formula  space group  theory  mean distance from V to its 4 nearest neighbours [Å]
monoclinic magnesium metavanadate (MgV2O6)  C2/m, #12  LDA  1.749